Computed values

When CaRhSb2 [P4/nmm] is calculated with BLYP, the heat of formation is -0.63 eV atom⁻¹.

We ran HSE06 on the (10-10) surface of Y3ZnGa2 [P-3m1] (12.9 Å film) and found that its calculated E_g is 0.00 eV.

When rhombohedral Na₂Sc₂TiSn₃O₁₂ [R3] is calculated with r2SCAN, the volume per atom is 11.8 Å³ per atom.

We ran PET-OMat-S (machine-learned potential) on Sc5Zn4Al [P4/mmm] (remark: without LO-TO splitting) and found that its highest phonon wavenumber at q = 0 (without LO–TO splitting) is 268 cm⁻¹.

When monoclinic Ba₄Zn₂BiSb₃ [Cm] is calculated with r2SCAN, the heat of formation is -0.98 eV atom⁻¹.

We ran PBEsol on tetragonal FrK₂NbO₄ [I4̄2m] and found that its heat of formation is -2.20 eV atom⁻¹.

When a neutral Mn-on-In antisite in Zr6MnIn2 [P-62m] (27-atom cell, from the pure elements) is calculated with PET-OMat-S (machine-learned potential), the ΔE_f is 1.19 eV.

When Sb substituting for Se in CuAlSeTe [I212121] (1 in 8) is calculated with PBEsol, the energy of substitution is 1.74 eV.

When the (101) facet of tetragonal Mg₃PtPd₂ [P4/mmm] (11.5 Å thin film) is calculated with HSE06 (remark: doubtful: it includes the strain energy of another functional's geometry), the surface energy σ is 1.50 J/m².

When a neutral interstitial oxygen atom in rhombohedral BaPt₂CuGa₄ [R3̄m] (32-site supercell) is calculated with r2SCAN, the density of states within about 0.4 eV of the Fermi energy is 0.364 states/eV per atom.

When rhombohedral SrRhZnIn [R3m] is calculated with PBEsol, the softest optical mode frequency at q = 0 (negative if unstable) is 84.34 cm⁻¹.

When the (110) facet of orthorhombic PtSi₂ [Pnnm] (12.3 Å thin film) is calculated with PET-MAD-S 1.6 (machine-learned potential), the surface energy σ is 1.58 J/m².

We ran HSEsol on a boron-on-carbon substitution (site 3 of 7) in monoclinic SiC [Cm] (14.3% B substitution) and found that its density of states within about 0.4 eV of the Fermi energy is 0.102 states/eV per atom.

When a gold-on-magnesium substitution in trigonal SrMg₂H₆ [P3̄1m] (substitution level 1/6) is calculated with r2SCAN, the energy of substitution is 2.43 eV.

We ran r2SCAN on trigonal Ag₄CuIn [P3m1] and found that its a-axis length is 2.972 Å, its cell parameter along the c axis is 13.62 Å, its ρ_calc is 9.718 g/cm^3, its nearest-neighbor distance averaged over all atoms is 2.793 Å and its smallest interatomic separation is 2.674 Å.

When the (001) facet of monoclinic Cs₂MoO₂S₂ [C2/c] (8.7 Å thin film) is calculated with SG4 (remark: doubtful: it includes the strain energy of another functional's geometry), the surface energy σ is 0.09 J/m².

We ran HSE12s+SOC on the (110) surface of ScZrZn2 [Fm-3m] (7.0 Å film) (remark: doubtful: it includes the strain energy of another functional's geometry) and found that its surface energy σ is 1.58 J/m².

We ran PET-OMat-S (machine-learned potential) on orthorhombic Ta₄Co₃Ir₃Al₆ [Fmm2] and found that its heat of formation is -0.36 eV atom⁻¹.

We ran r2SCAN on cubic NbSi₂₆C₂₇ [F4̄3m] and found that its calculated max. energy gap near E_F is 1.699 eV and its calculated occupied-unoccupied gap is 0.000 eV.

We ran r2SCAN on In2BiO5 [C2/c] and found that its a-axis length is 10.97 Å, its b lattice parameter is 5.708 Å, its cell parameter along the c axis is 7.714 Å, its ρ_calc is 7.622 g/cm^3, its nearest-neighbor distance averaged over all atoms is 2.140 Å and its ∠(a, c) of the conventional cell is 110.7 °.

When the (110) facet of cubic CaMgYZn [F4̄3m] (10.4 Å thin film) is calculated with PBEsol, the work function Φ is 3.49 eV.

When Fe2CoGa [P4/mmm] is calculated with r2SCAN, the density of states within about 0.4 eV of the Fermi energy is 0.512 states/eV per atom, the spin polarization around the Fermi energy is -30.88 % and the highest spin moment of any atom is 2.781 μ_B.

When the (110) facet of tetragonal Ta₅Mo₄Ni [P4/mmm] (4.5 Å thin film) is calculated with BEEF-vdW (remark: doubtful: it includes the strain energy of another functional's geometry), the surface energy σ is 2.69 J/m².

We ran mBEEF on a tin-on-aluminum substitution in cubic Cr₃Al [Pm3̄n] (substitution level 1/8) and found that its energy of substitution is 1.31 eV.